PBE run on rutile VO2 in P42/mnm finished: lowest optical phonon frequency at Γ (imaginary shown as negative) = -263.8 1/cm
SevenNet-0 (machine-learned potential) run on Ti2Zr in P6/mmm, biaxial ε∥ = +1.5%, (0001) plane finished: lowest optical phonon frequency at Γ (imaginary shown as negative) = -56.38 1/cm
PET-OMat-S (machine-learned potential) run on ZnCdTe2 in R3m, biaxial ε∥ = +1%, (0001) plane finished: lowest optical phonon frequency at Γ (imaginary shown as negative) = 32.65 1/cm
SevenNet-0 (machine-learned potential) run on AuK5CSe in R3m finished: lowest optical phonon frequency at Γ (imaginary shown as negative) = 31.67 1/cm
PBE run on InTe in Fm-3m, -3% uniaxial strain along [001] finished: lowest optical phonon frequency at Γ (imaginary shown as negative) = 64.31 1/cm
GFN1-xTB (tight binding) run on MoWSe4, atomically thin sheet, +2.25% in-plane uniaxial strain perpendicular to the shortest lattice vector finished: lowest optical phonon frequency at Γ (imaginary shown as negative) = 87.61 1/cm
PBEsol run on RbLaSn2O6 in P4/mmm finished: lowest optical phonon frequency at Γ (imaginary shown as negative) = 17.04 1/cm, direction-averaged optical dielectric constant = 4.793, mean long-wavelength refractive index = 2.189
SevenNet-l3i5 (machine-learned potential) run on IrAg2NiAl4 in Pmm2 finished: lowest optical phonon frequency at Γ (imaginary shown as negative) = 28.10 1/cm
PBE run on MgMnO2 in Cm (remark: not the ground state) finished: lowest optical phonon frequency at Γ (imaginary shown as negative) = 128.3 1/cm
PBEsol run on Sc4InN5 in I4/m finished: lowest optical phonon frequency at Γ (imaginary shown as negative) = 166.0 1/cm, direction-averaged optical dielectric constant = 10.04, mean long-wavelength refractive index = 3.168
PBE run on HfMgSi2O7 in C2 finished: lowest optical phonon frequency at Γ (imaginary shown as negative) = 84.70 1/cm
MACE-MPA-0 (machine-learned potential) run on L12 Ru3Nb, pressurized to 5 GPa finished: lowest optical phonon frequency at Γ (imaginary shown as negative) = 78.19 1/cm
LAK run on Pt2NCl in P-4m2, +1.6% biaxial strain in the (001) plane finished: lowest optical phonon frequency at Γ (imaginary shown as negative) = 97.93 1/cm
PBE+D3(BJ) run on Sc2Cl3Br3 in R3 finished: lowest optical phonon frequency at Γ (imaginary shown as negative) = 62.13 1/cm, direction-averaged optical dielectric constant = 3.803, mean long-wavelength refractive index = 1.950, birefringence n∥ − n⊥ relative to the optic axis = -0.198
PBE run on Rh3YC in Pm-3m, uniaxial strain ∥ [111]: +3%, transverse dimensions constant finished: lowest optical phonon frequency at Γ (imaginary shown as negative) = 95.70 1/cm
PBEsol run on Al4P2AsSb in Pmm2, biaxial ε∥ = -2%, (010) plane finished: lowest optical phonon frequency at Γ (imaginary shown as negative) = 64.30 1/cm